formula & space group & functional & remark & ΔHf [eV atom⁻¹] \\
\hline
CuBiCl4 & C2/m & optB88-vdW & doubtful: it includes the strain energy of another functional's geometry & -0.9 \\